atomic N adsorbed on bare Cu(100), coverage 0.99 per nm² by rev-vdW-DF2 → shortest bond from adsorbate N to surface Cu 1.91 Å